DFT results

compound; case; functional; remark; shift of the onset of the O K-edge absorption (relative to the same atom without the defect) [eV]; shift of the centroid of the O K-edge absorption (relative to the same atom without the defect) [eV]
amorphous InGaZnO₄ (a-InGaZnO₄); "O atom (of a hydroxyl; neighbours Ga at 2.01 Å (which has 5 O), Zn at 2.01 Å (4 O), Zn at 2.10 Å (5 O); H at 0.971 Å; 0.97 Å from the defect) at interstitial H (charge +1; as a hydroxyl; nearest metals Ga at 2.4 Å, Zn at 2.4 Å, Zn at 2.5 Å, Zn at 2.8 Å and Ga at 2.9 Å)"; r²SCAN with half a core hole; "such values missed their lab check; a learned potential made the glass"; 2.10; 1.31